Computed values

When KNiFeF6 (P42/mmc) is calculated with r2SCAN+U, the volumetric mass density is 3.62 g/cm³ and the energy relative to competing phases is 27 meV atom⁻¹.